Simulation summary

Task: estimate the RPBE ΔSCF on r²SCAN+rVV10 geometries result for a surface Rh atom (bonded to 9 Rh, and to C of the adsorbate; 0.1 Å above the adsorbate-free surface's top heavy atom; one of 2 alike) beside intact adsorbed C2H2 on uncovered (111) face of rhodium (coverage 1.01 per nm²).
Answer: Rh 3d5/2 BE (vs. E$_{F}$, one-point calibration to experiment) 307.11 eV and Rh 3d5/2 BE shift from the substrate signal -0.11 eV